stannite Cu2SiTe4Zn (I-42m), gap: HSE06 by Meep, on r2SCAN+rVV10 with the gap of HSE06 → mask's difference in best focus between two pitches 6.1 nm, contrast of the mask's dense lines 95.6 %